| Crystal | Symmetry | System | Theory | Mean in-plane true stress (at 0.8% biaxial strain) [GPa] | Mean in-plane true stress (at 2% biaxial strain) [GPa] | Mean in-plane true stress (at 4% biaxial strain) [GPa] | Mean in-plane true stress (at 6% biaxial strain) [GPa] | Mean in-plane true stress (at 8% biaxial strain) [GPa] | Mean in-plane true stress (at 10% biaxial strain) [GPa] |
|---|---|---|---|---|---|---|---|---|---|
| cobalt | P6$_3$/mmc, No. 194 | under equibiaxial tensile strain in the (0001) plane, relaxed along the normal | RPBE | 3.29 | 7.62 | 13.5 | 17.6 | 20.0 | 21.2 |